crystal & space group & system & theory & remark & result \\
\hline
a-InGaZnO4 (low density, 5.24 g/cc) & - & O atom (of those within 4 Å) whose 1s level changes most at an O vacancy (charge +2) & r2SCAN with a full core hole & such values missed their lab check; a learned potential made the glass; most sites include a lasting rearrangement of the glass & arithmetic mean of the oxygen K-edge onsets of 16 sites (defined at 0.25 Mb, 1 eV spectral broadening, energy axis calibrated with the measured ZnO peak) 531.70 eV; lowest site-resolved O K-edge NEXAFS onset (16 sites, threshold of 0.25 Mb, spectra broadened by 1 eV and calibrated to the experimental peak of ZnO) 530.68 eV; maximum O K-edge absorption onset over 16 sites (cross-section threshold 0.25 Mb, 1 eV broadening, calibrated to the measured ZnO peak) 532.52 eV; 1σ(E_onset) for O K-edge absorption over 16 sites 0.57 eV; normalized first moment of the O K-edge absorption spectrum over 528–548 eV (1 eV broadening, calibrated to the measured ZnO peak, 16-site average) 538.45 eV; lowest O K-edge XAS centroid among 16 sites (528–548 eV window, 1 eV broadening, aligned to the experimental peak of ZnO) 538.12 eV \\
bare TiN(100) versus amorphous SiO2 with 4.1 OH per nm² & - & initial uptake of (2,4-dimethylpentadienyl)(ethylcyclopentadienyl)ruthenium after the inhibitor acetylacetone (enol) (100 Pa; a layer with a one-molecule gap in each cell wherever it stays), precursor at 10 Pa & transition-state theory on optB88-vdW//r2SCAN+rVV10 (no better than guessing on published processes) & r2SCAN+rVV10 missed its lab check on sticking probabilities; first steps on ideal surfaces, not a film's selectivity; one patch of a glass that a learned potential made; the slab has a lower form; this approach missed its lab check on selectivity; uptake on SiO2 is rough; uptake on TiN(100) may be too low & orders of magnitude in uptake-rate ratio, TiN(100) over SiO2, at 250 °C -42.9; orders of magnitude in uptake-rate ratio, TiN(100) over SiO2, at 350 °C -37.0 \\
4H-silicon carbide & - & complex of a vacancy on the carbon sublattice and a silicon-on-carbon antisite defect (V_C–Si_C), 4H polytype, charge +1, spin 1/2, on the quasi-cubic site of C and the quasi-cubic site of C, about C1 symmetry, nucleus: C with 4 Si at 1.84 to 1.91 Å, 1.84 Å from the atom with the most spin & DD-PBE0 on HSE06 geometries & - & isotropic ¹³C hyperfine coupling constant 14.7 MHz; axial component b of the carbon-13 hyperfine tensor (A∥ = a + 2b) 3.46 MHz; ∫(ρ↑ − ρ↓) dV over the atom's Voronoi cell 0.035 electrons \\
gaseous Zr2(C6H15NSi)2(NMe2)4 (C6H15NSi has SMILES CC(C)(C)[Si](C)(C)[N-2]) & - & from the crystal with space group P21/c, 2 formula units per primitive cell & rev-vdW-DF2 & - & dipole moment μ 0.00 D; lowest harmonic vibrational frequency 11 cm^-1; average Zr–N bond length 2.070 Å; mean bridged Zr-Zr distance 3.101 Å \\
cobalt monosilicide & P213, #198 & Si_Co–V_Co defect complex & r²SCAN & not checked against measurements & E_b (positive means attraction) for Co vacancy and Si on Co's site 0.07 eV \\
HCl-induced splitting of SiF3-OSiH3 (SiO2 model cluster) at its Si–O bond under aqueous conditions & - & reactants plus 3 explicit H2O, preformed etchant complex conc. 1 M, associative mechanism & LC-ωPBE-D3(BJ)/SMD//B3LYP-D4 & this method missed its lab check & effective activation Gibbs energy at 25 °C (maximum rise above the lowest preceding minimum, reactants included) 76.5 kJ/mol; log10 k (Eyring, per bond, k in s⁻¹, 25 °C, 1 M preassociated etchant) -0.6 \\
buckled-dimer Si0.5Ge0.5(100)p(2×2) surface without adsorbates & - & C atom (in C3H9Si; bonded to 3 H and Si; one of 3 alike) of reacted SiMe3Cl (split into C3H9Si (on Ge) and Cl (on Si)), adsorbed at a surface density of 0.82 × 10¹⁴ per cm² & r2SCAN ΔSCF on r2SCAN+rVV10 geometries & not checked against measurements; one random arrangement of the alloy; other products may be lower & C 1s photoelectron line shift in binding energy, with C coordinated to 3 H and one Si in TMCS vapor set to zero -1.18 eV; initial-state part of the C 1s shift (relative to C bonded to 3 H and Si in gaseous SiMe3Cl) 0.43 eV; final-state (screening) part of the C 1s shift (relative to C bonded to 3 H and Si in gaseous SiMe3Cl) -1.61 eV \\
germanium (100) surface, initially bare with p(2×2) buckled dimers, with 7.8 × 10¹⁴ Br atoms/cm² adsorbed & - & surface area of 1.28 nm² per cell & r2SCAN+rVV10 & a rebuilt layer, which a real surface needn't reach; this method missed its lab check on level shifts & VBM of the upper half of the slab vs. vacuum -6.17 eV; LUMO energy of the top half of the slab with respect to the vacuum level -5.14 eV \\
the aqueous conversion of [Fe(C2H5NO2)(OH)(H2O)4]²⁺ (octahedral, sextet, ligand bound by 1 carboxyl O, protonated at amine N) to [Fe(C2H5NO2)(OH)(H2O)3]²⁺ (octahedral, sextet, ligand bound by 2 carboxyl O, protonated at amine N) & - & balanced by liquid water; ligand, in any protonation state: glycinate & PBE0-D3(BJ)/SMD//B3LYP-D4 with no outer waters & not checked against measurements & standard Gibbs free energy change at 25 °C 14.1 kJ/mol \\
Ti monomer at a close-packed step on Mo(110) & - & - & transition-state theory on PBEsol with r2SCAN+rVV10's prefactor & the same calculation in r2SCAN+rVV10 missed its lab check on barriers & terrace hopping rate per path at 25 °C 1e+07 s⁻¹; terrace hopping rate per path at 100 °C 1.3e+08 s⁻¹; terrace hopping rate per path at 250 °C 2.4e+09 s⁻¹; terrace hopping rate per path at 400 °C 1.2e+10 s⁻¹ \\
vacancy-compensated Ni-doped Pca2₁ ZrO2, Ni on 6.25% of cation sites and vacancies on 3.12% of O sites & - & zero stress, single Zr30Ni2O62 SQS, single domain, axis 1 ∥ long axis, axis 3 ∥ P (fluorite reference) & HSE06 & not checked against measurements & C11 306 GPa; C22 377 GPa; C33 384 GPa; C23 129 GPa; C13 90 GPa; C12 122 GPa \\
hydroxylated (-111) surface of monoclinic ZrO2 with 4.5 bridging OH groups per nm² & - & surface Zr atom (bonded to 6 O, and to F of the adsorbate; 1.4 Å below the adsorbate-free surface's top heavy atom; one of 2 alike) beside reacted F2 (split into 2 × F (on Zr)), adsorbed at a surface density of 0.75 × 10¹⁴ per cm² & PBEsol ΔSCF on r2SCAN+rVV10 geometries & its lab check passed, but had no case like this; other products may be lower; less sure for a transition metal in a compound & ΔE_B(Zr 3d5/2) relative to the substrate line 0.20 eV \\
complex of Mo(SiH3)Cl3 with SiH3Cl resulting from gas-phase silyl group transfer between MoCl4 and Si2H6 & - & total spin 1 & ωB97X-D3(BJ) & - & molar entropy at 298 K and 1 bar referenced to the isolated reactants -138.5 J/(mol K); q_Hirshfeld (first reactant fragment) -0.10 e; sum of atomic spin populations over the first reactant 1.97 \\
amorphous InGaZnO_x (In/Ga/Zn molar ratio 2/1/1) & - & O atom (bonded to 4 In; to 3 In without the defect; 2.98 Å from the defect) at an O vacancy holding two H (charge +2; as one H on metal and a hydroxyl; the missing O was bonded to 3 In; nearest metals In at 1.9 Å, In at 2.1 Å, In at 2.3 Å, In at 3.1 Å and Ga at 3.3 Å) & r²SCAN & not checked against measurements; a learned potential made the glass; without the cell's charged background, about 0.2 eV higher per unit of positive charge; with the core hole its sign may differ & O 1s BE shift (initial state only) vs. mean O BE of the defect-free film 0.51 eV; change in the atom's initial-state O 1s binding energy on introducing the defect 0.43 eV \\
Si(001)–SiO2 interface model 3 & - & O atom (bonded to 2 Si at 1.63 to 1.65 Å with an angle of 129°; 1.6 Å from the defect's centre; 0.4 Å into the amorphous SiO2 from the interface) at a regular Si-Si bond with added 2 H (charge 0; 0.6 Å into the Si from the interface) in a stack & HSE06 ΔSCF & atoms' shifts narrowly missed their lab check; one small model of the interface; atoms move off their sites; a lower structure may be missing & O 1s CLS vs. the same atom with the defect absent -0.02 eV \\
aluminum arsenide & - & copper interstitial (Cu_i), 1E20 defects/cc, defect charge +1, free-carrier scattering off & HSE06 (partly with r2SCAN force constants) + T-matrix and Boltzmann transport & the same calculation in r2SCAN missed its lab check on dopants that give free carriers; the defect's scattering is probably a little low & drop in κ_lat at T = 300 K 66 %; defect contribution to the thermal resistivity at 300 K 19 m K/kW \\
SiCl3CH3 adsorbed on Ni/Si-terminated NiSi(111) & - & - & RPBE//rev-vdW-DF2 & the same calculation in rev-vdW-DF2 missed its lab check & chemisorption or physisorption energy (negative if bound) 0.21 eV; ΔE_f [CH4(g)/SiH4(g)/HCl(g)/H2(g) reference] -1.75 eV \\
Be in place of Al at the 180° domain wall on (10-10) in wurtzite AlN & - & the zigzag inversion boundary IDB*, charge -1, one defect per 93 Å² of wall, wall moving held flat & r2SCAN on r2SCAN+rVV10 geometries & not checked against measurements & intrinsic domain-wall motion barrier (no defect) for the same wall area 3.110 eV \\
hydroxylated α-cristobalite SiO2(101) (single silanols, 4.9 OH/nm²) & - & surface O atom (bonded to H and Si, and to B of the adsorbate; donating an H bond to O; level with the adsorbate-free surface's top heavy atom) beside intact adsorbed BH3, adsorbed at a surface density of 0.61 × 10¹⁴ per cm² & r2SCAN+rVV10 & - & bonded O–H distance 0.97 Å; bonded O–Si distance 1.67 Å; r(O_surf–B_ads) 1.65 Å; r(H···O) as hydrogen-bond donor 2.16 Å \\
alpha-alumina & - & carbon on the oxygen site (C_O), charge +1, spin 1/2, about C1 symmetry, nucleus: O with 1 C at 1.56 Å and 3 Al at 1.86 to 2.06 Å, 1.56 Å from the atom with the most spin & PBEsol on HSE06 geometries & this charge is never the stable one & isotropic ¹⁷O HFCC -0.38 MHz; A_dip(¹⁷O) (A∥ = A_iso + 2A_dip) -6.51 MHz; electric quadrupole interaction constant eQV_zz/h of O-17 -8.13 MHz; ∫(ρ↑ − ρ↓) dV over the atom's Voronoi cell 0.029 electrons \\
wurtzite GaN doped with 33.3% In on the cation sites & - & (0001) layer biaxially strained by +2%, one Ga32In16N48 quasirandom cell, no configurational averaging & r²SCAN & the same calculation in r2SCAN+rVV10 missed its lab check & ε_∞,⊥ 6.37; ε_zz^∞ (z ∥ c) 6.43 \\
rhodium & Fm-3m, #225 & free-standing (111) slab, 1.1 nm thick,, number of atomic layers N = 5 & PBEsol on rescaled r2SCAN geometries & this method missed its lab check on elements' work functions & workfunction ϕ 5.33 eV \\
gas-phase insertion pathway from In(CH3)3 + SiH2 to In(SiH2CH3)(CH3)2 & - & - & ωB97X-D3(BJ) & - & separation in the product of the indium and carbon atoms whose bond was cleaved 3.72 Å; BO_Mayer(In–C) of the broken bond in the product 0.00; product In-Si bond length (bond formed by the reaction) 2.55 Å; In–Si Mayer bond order in the product (new bond) 0.91; product Si-C bond length (bond formed by the reaction) 1.88 Å; Si–C Mayer bond order in the product (new bond) 1.10 \\
gallium arsenide & F-43m, #216 & shear plane (111), shear direction [-1-12], remaining stresses zero & RPBE & - & Cauchy shear stress at 1.4% shear strain 0.47 GPa; Cauchy shear stress at 3.5% shear strain 1.20 GPa; Cauchy shear stress at 7% shear strain 2.48 GPa; Cauchy shear stress at 10.5% shear strain 3.81 GPa; Cauchy shear stress at 14% shear strain 5.12 GPa; Cauchy shear stress at 17.5% shear strain 6.27 GPa \\
a-Si3N4 surface bearing 4.3 NH2 groups and 4.3 NH groups per nm² & - & hexafluoroacetylacetone (enol) adsorbed, A = 1.16 nm² per cell & transition-state theory on r2SCAN+rVV10 & not checked against measurements; one patch of a glass that a learned potential made; the slab has a lower form & E_a(molecular desorption, 250 °C) in the Arrhenius rate law 0.76 eV; base-10 logarithm of the Arrhenius A factor for non-dissociative desorption in s⁻¹ at 250 °C 18.1; lg(k_des/s⁻¹), molecular desorption, T = 150 °C 9.0; lg(k_des/s⁻¹), molecular desorption, T = 250 °C 10.8; lg(k_des/s⁻¹), molecular desorption, T = 350 °C 11.9; lg(k_des/s⁻¹), molecular desorption, T = 450 °C 12.7 \\
pristine Cu(111) & - & reaction C4H10O3P* → C4H10O2P* + O* at a full inhibitor layer of butylphosphonic acid (bound by BuPO3H2 → PC4H10O3* + ½ H2; 5.4 per nm²), A = 1.48 nm² per cell & optB88-vdW//r2SCAN+rVV10 & r2SCAN+rVV10 missed its lab check on layers' densities and losses; other bonds change too; the products may lie far above their lowest places & energy change of reaction, with the products still adsorbed 2.11 eV \\
adsorbate-free Si(001)-(2×1) strained biaxially by −3.0% in the surface plane & - & reaction 2 P (top layer) → P2(g) + a dimer vacancy (desorption of a group V dimer) at the two atoms of one dimer (bare P and bare P), A = 2.22 nm² per surface cell & r2SCAN+rVV10 & - & zero-point vibrational contribution to the energy of reaction to the separated products -0.11 eV \\
pyrrole adsorbed on bare Ir(111) & - & coverage 0.98 per nm², intact & r2SCAN+rVV10 & - & shortest C(adsorbate)-Ir(surface) bond length 2.12 Å; shortest N(adsorbate)-Ir(surface) bond length 2.14 Å; largest Δr(C–N) upon adsorption 0.102 Å; largest C-C bond length change upon adsorption 0.062 Å; largest Δr(N–H) upon adsorption 0.014 Å \\
vacancy-compensated Sc-doped Pca2₁ HfO2, Sc on 12.5% of cation sites and vacancies on 3.12% of O sites & - & fully relaxed, one Hf28Sc4O62 SQS, uniform shift-across (SA) switching path through Pbcm, O passing through the cation planes & r2SCAN+rVV10 & - & volume per cation at the transition state 32.64 Å3; computed band gap (at the transition state) 4.11 eV \\
pristine W(110) & - & reaction SiMe3(NHSiMe3) → C6H18NSi2* + H* (by C-H scission; SiMe3(NHSiMe3) = hexamethyldisilazane), A = 1.13 nm² per cell & RPBE//r2SCAN+rVV10 & not checked against measurements & energy of the adsorbed products relative to the separated reactants 0.06 eV \\
SiBr2Cl adsorbed on Sc/Si-terminated ScSi(010) (axes c < a < b) & - & - & rev-vdW-DF2 & the program warned about an electronic state; some starts fell apart, so it may be short-lived & q_Bader(ads) -1.11 e; ΔΦ_ads at an area of 1.16 nm² per adsorbate 1.07 eV; harmonic ν_max of the adsorbate 440 cm^-1 \\
SiH2(NHtBu)2 adsorbed on Si(100)-(2×1), with one F on each dimer atom & - & not dissociated, surface concentration 0.42E14 cm-2 & HSE06-D3//r2SCAN+rVV10 & not checked against measurements & E_slab+ads − E_slab − E_ads,free -0.63 eV \\